Calculated properties

InAg3Ga4S8 in P4/m | r2SCAN | density 4.793 g/cm³ | mean distance to the nearest neighbour 2.418 Å | lattice constant a 7.468 Å | lattice constant c 6.049 Å | mean distance from In to its 6 nearest neighbours 2.987 Å | mean distance from Ag to its 6 nearest neighbours 2.834 Å
Mg4NiCu2 in R-3m, (0001) slab, d_slab = 14.0 Å | r2SCAN | mean distance to the nearest neighbour 2.596 Å | distance between the film's outermost nuclei 12.27 Å | shortest distance between two atoms 2.553 Å
Pt4Pd3Al in C2/m, aluminum-site zinc, 1 out of 4 | PBEsol | substitution energy 1.49 eV
Pt4Ni4Ga, (100) film, ca. 8 Å thick, in the ordered crystal's own setting | PBEsol (remark: doubtful) | net magnetic moment 0.32 μB/atom